Q: What does ωB97M-V//ωB97X-D3(BJ) give for the gas-phase protolysis Ir(cod)Cp + N2H4 → Ir(NH2NH)(cod) + CpH (cod: 1,5-cyclooctadiene) (remark: this method missed its lab check on activation energies; the saddle lies below the separated products)?
A: The enthalpy barrier at 298 K with respect to the free reactants on the singlet potential energy surface is 136.5 kJ/mol.